HSE06 gives Pb₆ZnTe₇ in R-3m a theoretical min. direct gap of 0.899 eV.

r2SCAN predicts that YNbO₄ in P2₁/c has a theoretical min. direct gap of 2.516 eV. In experiments on YNbO4 (C2/c), the band gap is 4.1 eV.